DFT results

Formula  Space group  Functional  K_0 [GPa]
cadmium zinc selenide (CdZnSe2)  #160  PET-MAD-S 1.6 (machine-learned potential)  53